Calculated properties

With DFT (r2SCAN), we obtain for Cu3Mo2O10H2 in P-1, No. 2 a heat of formation of -1.4 eV/atom.
With r2SCAN+D4, we obtain for S2O3Br3 in C2, No. 5 a heat of formation of -0.5 eV/atom.
Calculations on CsH (cesium hydride) in P63/mmc, No. 194 with DFT (r2SCAN) yield a heat of formation of -0.2 eV/atom. As measured, CsH (Fm-3m) has a formation enthalpy of -54.18 kJ/mol (298 K).
Calculations on Nb9O18I10 in P-1 with r2SCAN+rVV10 yield a heat of formation of -2.2 eV/atom.
With HSEsol, we obtain for CuK3S2 in P42/mcm, No. 132 a heat of formation of -0.9 eV/atom.
Calculations on I (iodine) in Immm, No. 71 with r2SCAN+D3 yield a heat of formation of 0.1 eV/atom.
Calculations on Ag3Li3F13 in P-1, No. 2 with DFT (r2SCAN) yield a heat of formation of -1.8 eV/atom.
With hybrid DFT (HSE06), we obtain for ThTlF5 in Amm2, No. 38 a heat of formation of -3.5 eV/atom.
With r2SCAN+rVV10, we obtain for KLi2P in R-3m a heat of formation of -0.7 eV/atom.
Calculations on Be(CN)2 in P-43m with DFT (r2SCAN) yield a heat of formation of -0.1 eV/atom.
With DFT (PBE), we obtain for CaBaP2S6 in Pc, No. 7 a heat of formation of -1.1 eV/atom.
With DFT (r2SCAN), we obtain for AgNa2I4 in P1, No. 1 a heat of formation of -0.9 eV/atom.
Calculations on U2BaTe4 in Cmcm, No. 63 with DFT (PBE) yield a heat of formation of -0.9 eV/atom.
With DFT (r2SCAN), we obtain for MnAgLiTe2 in P-42m, No. 111 a heat of formation of -0.5 eV/atom.
Calculations on AlOCl in Pca21 with DFT (r2SCAN) yield a heat of formation of -2.6 eV/atom. In experiments on AlOCl (orthorhombic), the formation enthalpy is -793.3 kJ/mol (298 K).
With DFT (r2SCAN), we obtain for Be3B14 in R3m, No. 160 a heat of formation of 0.0 eV/atom.
With DFT (r2SCAN), we obtain for V2Fe2O7 in C2/m, No. 12 a heat of formation of -2.2 eV/atom.
Calculations on alpha-PbMgNa2 with DFT (r2SCAN) yield a heat of formation of -0.3 eV/atom.
With DFT (PBE), we obtain for Ho2S3 (holmium(III) sulfide) in Pnma, No. 62 a heat of formation of -2.1 eV/atom.
With r2SCAN+rVV10, we obtain for Co2BaSe4 in I4/m, No. 87 a heat of formation of -0.8 eV/atom.
Calculations on NaLaCu2P2 in P-3m1 with DFT (r2SCAN) yield a heat of formation of -0.8 eV/atom.
With DFT (r2SCAN), we obtain for Ni4Co2GdSi4 in Amm2, No. 38 a heat of formation of -0.6 eV/atom.
With r2SCAN+U, we obtain for BaMoP2O8 in C2/m, No. 12 a heat of formation of -2.7 eV/atom.
Calculations on PdNiCs2Cl6 in Fm-3m, No. 225 with r2SCAN+U yield a heat of formation of -1.4 eV/atom.
With r2SCAN+rVV10, we obtain for KInTe2 in I4/mcm a heat of formation of -0.9 eV/atom.
With r2SCAN0, we obtain for BaMgF4 in I41/a a heat of formation of -4.0 eV/atom.
With r2SCAN+rVV10, we obtain for Li2C12IBr in P1 a heat of formation of -0.4 eV/atom.
Calculations on Cr3AlO6 in C2, No. 5 with r2SCAN+U yield a heat of formation of -2.6 eV/atom.
Calculations on ZrAg2Sr2S5 in C2/m, No. 12 with DFT (r2SCAN) yield a heat of formation of -1.6 eV/atom.
Calculations on LiBO2 (lithium metaborate) in Aem2, No. 39 with r2SCAN+rVV10 yield a heat of formation of -2.5 eV/atom. In experiments on LiBO2 (P21/c), the formation enthalpy is -246.7 kcal/mol (298 K).
With DFT (r2SCAN), we obtain for Cr7Ni2Sb8 in P1 a heat of formation of -0.1 eV/atom.
With DFT (r2SCAN), we obtain for Cu3SbS3 in R-3, No. 148 a heat of formation of -0.2 eV/atom. Experiment gives Cu3SbS3 (phase not stated) a formation enthalpy of -189.3 kJ/mol (298 K, EMF).